Calculated properties

In2TeS4 in I4/m, tetragonal by DFT-r2SCAN => energy of formation -0.50 eV per atom
MgMnTi2O6 in R3, rhombohedral by DFT-HSE06 => energy of formation -2.92 eV per atom